RPBE on r2SCAN geometries gives an Ge atom occupying an Zr site in amorphous Ni$_{50}$Zr$_{50}$ (site-averaged) (remark: not checked against measurements; a learned potential made the glass; some hops differ from the host atom's; only 1 site gave a value; sites were chosen for an easy hop of the host's atom) a dopant–vacancy pair binding energy, adjacent Zr vacancy, positive if attractive of 0.07 eV.